Calculated properties

Within HSE06 on r2SCAN geometries, an O atom (neighbours Ga at 1.92 Å (which has 4 O), Zn at 1.96 Å (4 O), Zn at 2.07 Å (4 O), Zn at 2.08 Å (4 O); 2.9 Å from the defect) at an O vacancy (charge +2; the missing O was bonded to 2 In and 2 Zn; nearest metals In at 2.4 Å, Zn at 2.4 Å, In at 2.4 Å, Zn at 2.5 Å and Zn at 3.2 Å) in amorphous phase of InGaZnO4 (270 K/ps quench) (remark: such values missed their lab check; a learned potential made the glass) is found to have a C_Q(¹⁷O) of -3.29 MHz and an asymmetry parameter η of the electric field gradient tensor of 0.50.